Computed values

Compound & Case & Method & Remark & ¹⁷O quadrupolar coupling constant C_Q [MHz] \\
\hline
gallium zinc oxide (amorphous, 1 Ga per 2 Zn) & O atom (bonded to 1 Ga and 2 Zn at 1.80 to 1.92 Å), pristine structure from quench run 3 & r2SCAN with semicore states & such values missed their lab check; a learned potential made the glass & 4.68 \\